Computed values

At the r²SCAN+D3(BJ) level, VHf₂Se₄Te₂ [Cm, monoclinic] shows a net moment of 0.17 μB per atom.